compound & case & method & remark & initial-state Zn 1s core-level binding energy shift relative to the Zn average in the defect-free film [eV] & Zn 1s BE shift (initial state only, same atom, defective minus pristine) [eV] \\
\hline
a-InGaZnO (In:Ga:Zn = 1:1:4) & Zn atom (bonded to 4 O; 3.49 Å from the defect) at an O vacancy (charge +2; the missing O was bonded to 2 Ga and 1 Zn; nearest metals Zn at 2.6 Å, Ga at 3.0 Å, Zn at 3.1 Å, Ga at 3.1 Å and In at 3.1 Å) & DFT-r2SCAN & not checked against measurements; a learned potential made the glass; includes a lasting rearrangement of the glass; without the cell's charged background, about 0.2 eV higher per unit of positive charge; with the core hole its sign may differ & 0.48 & -0.03 \\
amorphous Ga-Zn oxide (Ga:Zn = 1:5) & Zn atom (bonded to 4 O; 3.78 Å from the defect) at interstitial H (charge -1; as H on metal; nearest metals Zn at 1.7 Å, Zn at 1.8 Å, Zn at 2.6 Å, Zn at 3.3 Å and Zn at 3.3 Å) & DFT-r2SCAN & not checked against measurements; a learned potential made the glass; usually not the lowest form at this charge; without the cell's charged background, about 0.2 eV higher per unit of positive charge; with the core hole its sign may differ & 0.04 & 0.02 \\
amorphous In-Ga-Zn oxide (In:Ga:Zn = 1:1:2) & Zn atom (bonded to 4 O and 1 H; to 4 O without the defect; 1.85 Å from the defect) at interstitial H (charge -1; as H on metal; nearest metals Zn at 1.6 Å, Zn at 1.9 Å, Zn at 2.6 Å, Ga at 2.8 Å and Zn at 3.2 Å) & DFT-r2SCAN & not checked against measurements; a learned potential made the glass; usually not the lowest form at this charge; without the cell's charged background, about 0.2 eV higher per unit of positive charge; with the core hole its sign may differ & 0.54 & -0.34 \\
amorphous InGaZnO$_{4}$ with a low mass density of 5.24 g cm⁻³ & Zn atom (bonded to 4 O; 2.42 Å from the defect) at interstitial H (charge -1; as a hydroxyl; nearest metals Zn at 2.4 Å, Zn at 2.4 Å, Ga at 2.7 Å, In at 3.0 Å and Zn at 3.4 Å) & DFT-r2SCAN & not checked against measurements; a learned potential made the glass; metals trap two of the electrons, and in HSE06 such forms are almost never as stable as charge +1; includes a lasting rearrangement of the glass; without the cell's charged background, about 0.2 eV higher per unit of positive charge; with the core hole its sign may differ & -0.47 & -0.47 \\
amorphous In-Ga-Zn oxide (In:Ga:Zn = 1:3:2) & Zn atom (bonded to 4 O; 2.54 Å from the defect) at interstitial H (charge -1; as a hydroxyl; nearest metals Ga at 2.4 Å, Zn at 2.5 Å, Zn at 2.5 Å, Zn at 2.7 Å and Ga at 2.7 Å) & DFT-r2SCAN & not checked against measurements; a learned potential made the glass; metals trap two of the electrons, and in HSE06 such forms are almost never as stable as charge +1; includes a lasting rearrangement of the glass; without the cell's charged background, about 0.2 eV higher per unit of positive charge; with the core hole its sign may differ & 0.32 & 0.33 \\
amorphous In-Zn oxide (In:Zn = 1:3) & Zn atom (bonded to 4 O; 3.62 Å from the defect) at interstitial H (charge +1; as a hydroxyl; nearest metals Zn at 2.5 Å, Zn at 2.5 Å, Zn at 2.6 Å, Zn at 2.6 Å and Zn at 2.6 Å) & DFT-r2SCAN & not checked against measurements; a learned potential made the glass; includes a lasting rearrangement of the glass; without the cell's charged background, about 0.2 eV higher per unit of positive charge; with the core hole its sign may differ & 0.03 & 0.10 \\
amorphous In-Zn oxide (In:Zn = 1:5) & Zn atom (neighbours O at 1.92, 1.98 and 2.00 Å; H at 1.71 Å; nearest metal Zn at 2.85 Å; 1.71 Å from the defect) at an O vacancy holding one H (charge +1; as H on metal; the missing O was bonded to 4 Zn; nearest metals Zn at 1.8 Å, Zn at 1.8 Å, Zn at 2.4 Å, Zn at 2.9 Å and Zn at 3.1 Å) & DFT-r2SCAN & not checked against measurements; a learned potential made the glass; without the cell's charged background, about 0.2 eV higher per unit of positive charge; with the core hole its sign may differ & 0.33 & 0.58 \\
a-InGaZnO (In:Ga:Zn = 3:1:2) & Zn atom (bonded to 4 O; 3.58 Å from the defect) at an O vacancy holding one H (charge -1; as H on metal; the missing O was bonded to 3 In and 1 Zn; nearest metals Zn at 1.7 Å, In at 2.1 Å, In at 2.4 Å, In at 2.5 Å and In at 3.5 Å) & DFT-r2SCAN & not checked against measurements; a learned potential made the glass; it may ionize in a larger cell; metals trap two of the electrons, and in HSE06 such forms are almost never as stable as charge +1; without the cell's charged background, about 0.2 eV higher per unit of positive charge; with the core hole its sign may differ & 0.32 & -0.10 \\
a-InGaZnO (In:Ga:Zn = 1:3:6) & Zn atom (bonded to 4 O; 2.96 Å from the defect) at an O vacancy (charge 0; the missing O was bonded to 1 In and 2 Zn; nearest metals Zn at 1.6 Å, Zn at 1.7 Å, In at 1.9 Å, Zn at 3.0 Å and Zn at 3.0 Å) & DFT-r2SCAN & not checked against measurements; a learned potential made the glass; with the core hole its sign may differ & -0.01 & 0.12 \\
a-InGaZnO (In:Ga:Zn = 5:1:6) & Zn atom (bonded to 3 O; 3.27 Å from the defect) at an O vacancy holding one H (charge +1; as H on metal; the missing O was bonded to 1 In, 1 Ga and 1 Zn; nearest metals Ga at 1.8 Å, Zn at 2.0 Å, In at 2.5 Å, Zn at 3.3 Å and In at 3.8 Å) & DFT-r2SCAN & not checked against measurements; a learned potential made the glass; without the cell's charged background, about 0.2 eV higher per unit of positive charge; with the core hole its sign may differ & 0.48 & -0.13 \\
amorphous In-Ga-Zn oxide (In:Ga:Zn = 2:1:2) & Zn atom (bonded to 4 O; 2.72 Å from the defect) at an O vacancy (charge +2; the missing O was bonded to 2 In and 2 Zn; nearest metals In at 2.4 Å, Zn at 2.7 Å, In at 2.8 Å, Zn at 3.2 Å and In at 3.6 Å) & DFT-r2SCAN & not checked against measurements; a learned potential made the glass; includes a lasting rearrangement of the glass; without the cell's charged background, about 0.2 eV higher per unit of positive charge; with the core hole its sign may differ & 0.41 & 0.36 \\